1. reaction Si2H6* + I* → SiH3SiH2* + HI* on Si-terminated TaSi2(10-12) precovered with 6.5 I per nm², supercell area of 1.53 nm²: r2SCAN+rVV10//rev-vdW-DF2 (remark: the same calculation in rev-vdW-DF2 missed its lab check on clean surfaces' barriers; the barrier may be too high, as the path starts above the reactants' lowest state; the surface itself rearranges; the layer rearranges into a higher form than its reference, and a lower one may exist; the search may have missed a lower arrangement of the layer; the clean surface was searched harder than the layer; only an estimate, as no saddle converged; it binds differently on the clean surface) ΔETS relative to the clean surface (gas-phase reference for both) 4.12 eV
2. graphite(0001), one impact of a neutral 14 eV Ar atom, incident at 45° from the normal, on a line that passes 1.26 Å from C at the top and 0.43 Å from C at the top, slab at 0 K, at the moment of the greatest force on the projectile: r2SCAN (remark: not checked against measurements; one trajectory, not a mean) potential energy V (zero for the slab at rest with the projectile far away) 4.43 eV
3. the reaction NH* → H* + N* on Rh(111): rev-vdW-DF2 (remark: not checked against measurements) reaction energy E_rxn, non-interacting separate adsorbates 0.08 eV
4. amorphous WO3 with 4.1 OH per nm² (a model of tungsten's native oxide), reaction C2H3O2* + H2O → AcOH + OH* at a full inhibitor layer of acetic acid (bound by AcOH + OH* → C2H3O2* + H2O; 3.4 per nm²), 1.46 nm² cell: HSE06-D3(BJ)//r2SCAN+rVV10 (remark: r2SCAN+rVV10 missed its lab check on layers' densities and losses; one patch of a glass that a learned potential made; other bonds change too) reaction energy from the separated reactants to the adsorbed products -1.09 eV, ΔE, separated reactants → separated products -0.61 eV, by-product desorption energy 0.48 eV
5. amorphous InGaZnO_x (In/Ga/Zn molar ratio 1/1/2), O atom (bonded to 1 In, 1 Ga and 2 Zn; 3.10 Å from the defect) at an O vacancy holding one H (charge -1; as H on metal; the missing O was bonded to 1 Ga and 2 Zn; nearest metals Zn at 1.6 Å, Zn at 1.9 Å, Ga at 2.0 Å, Zn at 2.9 Å and Ga at 3.3 Å): HSE06 on r2SCAN geometries (remark: such values missed their lab check; a learned potential made the glass; it may ionize in a larger cell; metals trap two of the electrons, and in HSE06 such forms are almost never as stable as charge +1) ¹⁷O C_Q 3.17 MHz
6. amorphous Al2O3, reaction Al-O + HF → Al-F + H-O of one molecule with one Al-O bond, at one 1.91 Å bond picked as typical, with the attacked Al bonded to 5 O, and the leaving O to 4 Al at angles of 91°, 92° and 156° to the bond: r2SCAN+rVV10 (remark: this method missed its lab check on reaction energies; a learned potential made the glass; the search is unsure in glasses with a metal; the molecule splits at another bond first; the attacked bond doesn't fully break) Gibbs free energy of reaction at 25 °C with each gas at 1 bar 0.69 eV, Gibbs free energy of reaction at 400 °C with each gas at 1 bar 1.29 eV, Gibbs free energy of reaction at 900 °C with each gas at 1 bar 2.06 eV
7. a (001) superlattice of rutile TiO2 and SnO2, 1 and 3 cation planes in turn, stress-free, space group Cmmm, the ideal rutile cell's axes a ≤ b: r2SCAN+rVV10 (remark: this method missed its lab check; undoped rutile TiO2 comes out much too soft) a-axis soft-mode frequency 231 cm-1, soft TO mode frequency for E ∥ b 231 cm-1, soft-mode frequency ωs in the c direction 147 cm-1, a-axis soft-mode contribution normalized to the a-axis ionic dielectric constant 0.27, soft-mode fraction of the ionic dielectric constant along b 0.27, fractional soft-mode contribution to ε_ion along c 0.13
8. host-network oxygen near the interface of a-In3GaZn2O8 covered by a-HfO2, 2.1 Å into the amorphous HfO2 from interface 2, total charge +1, reaction: O-H → H on another O, sought towards the channel's middle: r2SCAN + harmonic transition-state theory (remark: one path at one site in one model; only H's modes are counted, with one too many at the saddle; no tunnelling; not checked against measurements) KIE (kH/kD) of the reverse reaction at 125 °C 2.3, KIE (kH/kD) of the reverse reaction at 400 °C 1.6
9. amorphous In-Zn-O with In:Zn = 1:3, O atom (bonded to 2 In and 2 Zn; to 3 In and 2 Zn without the defect; 2.88 Å from the defect) at an O vacancy (charge 0; the missing O was bonded to 1 In and 3 Zn; nearest metals Zn at 1.7 Å, Zn at 1.9 Å, In at 2.2 Å, Zn at 2.4 Å and Zn at 3.1 Å): HSE06 on r2SCAN geometries (remark: such values missed their lab check; a learned potential made the glass; it may ionize in a larger cell) ¹⁷O C_Q 1.33 MHz
10. a single Ru adatom on W(110) with Si in a quarter of its top layer: transition-state theory on r2SCAN+rVV10 (remark: not checked against measurements; the added element's arrangement is assumed) per-path rate constant for hopping in the lowest-barrier direction at 25 °C 2.4e-07 s⁻¹, per-path rate constant for hopping in the lowest-barrier direction at 100 °C 0.0017 s⁻¹, per-path rate constant for hopping in the lowest-barrier direction at 250 °C 40 s⁻¹, per-path rate constant for hopping in the lowest-barrier direction at 400 °C 11000 s⁻¹
11. gaseous Mo(O)HCl⁻, doublet, anion of: chlorohydridooxomolybdenum: ωB97M-V//ωB97X-D3(BJ) ΔE_elec (quartet − doublet) 0.23 eV
12. free pair of neutral chromium and bismuth atoms, zero of energy at infinitely separated atoms, lowest electronic state obtained: scalar-relativistic MP2 (remark: not checked against measurements; lacks spin-orbit coupling, which matters here) energy relative to the separated atoms at R = 2 Å 2.141 eV, energy relative to the separated atoms at R = 2.2 Å -0.023 eV, energy relative to the separated atoms at R = 2.4 Å -0.888 eV